orthorhombic Ge1 Pt3 Sr1 (space group Cmcm); r²SCAN; real part of the relative permittivity at 633 nm -1.4; ε″(633 nm) 19
cubic Cr1 Mo1 (space group Pm-3m); r²SCAN; color coordinate L* 82; colour parameter a* -1; b* value 2; CIELAB chroma 2
La4PtGa3 (space group Pmm2); r²SCAN (remark: metallic, and in good metals electrons carry most of the heat); B/G ratio 3.18; longitudinal elastic wave velocity (vl) 3.33 km/s; vt 1.57 km/s; average sound velocity 1.77 km/s; Debye temperature θD 175 K; κ_min 0.40 W/(m K)
monoclinic Au1 Cl6 Hg1 Rb2 (space group C2/m); r2SCAN+rVV10; mean atomic volume 29.0 Å^3/atom